Calculated properties

* (100)-oriented Y₂HfP₃ surface in #139, film 11.6 angstroms in thickness: PBEsol γ_surf 1.57 J/m²
* FeRh2Al3 in P4/mmm, (110) surface, 8.3 Å film: HSE06 (remark: doubtful: it includes the strain energy of another functional's geometry) γ_surf 1.70 J/m²
* Sr8Ag in I4/mmm, (101) surface, 8.4 Å film: r2SCAN+rVV10+SOC (remark: doubtful: it includes the strain energy of another functional's geometry) γ_surf 0.38 J/m²
* (112̄0)-oriented Au₃Ag₂In surface in #187, film 8.9 angstroms in thickness: HSE12s (remark: doubtful: it includes the strain energy of another functional's geometry) γ_surf 0.68 J/m²
* Pt2Cu13 in P-1, (100) surface, 10.6 Å film: HSE06 (remark: doubtful: it includes the strain energy of another functional's geometry) γ_surf 1.53 J/m²
* (100)-oriented Ag₃Cu surface in #129, film 4.3 angstroms in thickness: r2SCAN γ_surf 1.20 J/m²
* (100)-oriented CaSnO₃ surface in #62, film 8.5 angstroms in thickness: r2SCAN γ_surf 1.50 J/m²
* (010)-oriented Sr2PbO4-type Mn₂GeO₄ surface, film 4.6 angstroms in thickness: HSE06 (remark: not the ground state) γ_surf 1.10 J/m²
* (010)-oriented Ni₅Ge surface in #65, film 15.5 angstroms in thickness: PBEsol γ_surf 2.70 J/m²
* (112̄0)-oriented Y₂SbTe surface in #166, film 8.6 angstroms in thickness: PET-OMat-S (machine-learned potential) γ_surf 0.84 J/m²
* (010)-oriented Mg₃LaY₂Ir₃ surface in #38, film 18.8 angstroms in thickness: vdW-DF-C09 (remark: doubtful: it includes the strain energy of another functional's geometry) γ_surf 1.67 J/m²
* (001)-oriented Na₂TiO₃ surface in #15, film 7.5 angstroms in thickness: r2SCAN γ_surf 1.06 J/m²
* (110)-oriented YSc₈ surface in #139, film 20.7 angstroms in thickness: PBEsol γ_surf 1.27 J/m²
* (110)-oriented Nb₄VMn₅ surface in #123, film 8.5 angstroms in thickness: r2SCAN (remark: doubtful) γ_surf 2.15 J/m²
* (110)-oriented MgCu₂SiS₂Se₂ surface in #42, film 5.5 angstroms in thickness: BEEF-vdW (remark: doubtful: it includes the strain energy of another functional's geometry) γ_surf 0.47 J/m²
* (112̄0)-oriented MgCd₂Se₂Te surface in #156, film 6.6 angstroms in thickness: WC (remark: doubtful: it includes the strain energy of another functional's geometry) γ_surf 0.40 J/m²
* (110)-oriented Cs₂AgFeCl₆ double perovskite surface, film 14.3 angstroms in thickness: r2SCAN (remark: not the ground state) γ_surf 0.23 J/m²
* (100)-oriented Fe₂Pt₃ surface in #43, film 9.2 angstroms in thickness: HSE06 (remark: doubtful: it includes the strain energy of another functional's geometry) γ_surf 1.46 J/m²
* (110)-oriented MgLaAgIn surface in #216, film 5.1 angstroms in thickness: PBEsol γ_surf 0.89 J/m²
* (010)-oriented Sn₄OF₆ surface in #19, film 10.7 angstroms in thickness: SevenNet-l3i5 (machine-learned potential) γ_surf 0.10 J/m²
* Sc2IrPt in P4/mmm, (110) surface, 4.5 Å film: MACE-MPA-0 (machine-learned potential) γ_surf 1.31 J/m²
* (112̄0)-oriented Ga₄BP₅ surface in #160, film 5.6 angstroms in thickness: r2SCAN+SOC (remark: doubtful: it includes the strain energy of another functional's geometry) γ_surf 0.80 J/m²
* (001)-oriented FeTeO₃F surface in #14, film 18.5 angstroms in thickness: PBEsol (remark: not the ground state) γ_surf 1.10 J/m²
* (110)-oriented Cs₅F₄Cl surface in #12, film 8.1 angstroms in thickness: r2SCAN+SOC (remark: doubtful: it includes the strain energy of another functional's geometry) γ_surf 0.24 J/m²
* (112̄0)-oriented Mg₂HgZnTe₄ surface in #156, film 11.2 angstroms in thickness: AM05 (remark: doubtful: it includes the strain energy of another functional's geometry) γ_surf 0.25 J/m²
* (110)-oriented Mo₃Cr₄ surface in #139, film 4.2 angstroms in thickness: PBEsol γ_surf 3.04 J/m²
* (100)-oriented HfGe₂ surface in #63, film 9.5 angstroms in thickness: PET-OMat-S (machine-learned potential) (remark: doubtful: the cell's symmetry or starting geometry may have kept it from a lower structure) γ_surf 1.50 J/m²
* (010)-oriented HfZr₂N surface in #71, film 4.4 angstroms in thickness: PET-OMAD-S (machine-learned potential) γ_surf 1.55 J/m²
* (101)-oriented YNi₂Zn₄ surface in #139, film 11.7 angstroms in thickness: HSE06 (remark: doubtful: it includes the strain energy of another functional's geometry) γ_surf 1.48 J/m²
* (001)-oriented MnSi₂ surface in #139, film 7.3 angstroms in thickness: HSE06 (remark: doubtful: it includes the strain energy of another functional's geometry) γ_surf 1.67 J/m²
* (001)-oriented PtO₂ surface in #205, film 4.9 angstroms in thickness: SevenNet-l3i5 (machine-learned potential) γ_surf 1.01 J/m²
* La3Ag2Zn in P4/mmm, (101) surface, 10.6 Å film: HSE06 (remark: doubtful: it includes the strain energy of another functional's geometry) γ_surf 1.05 J/m²